Calculated properties

- MgAgSb (F-43m): DFT (r2SCAN) relative total energy ΔE of the ZrBeSi-type polymorph 190 meV atom⁻¹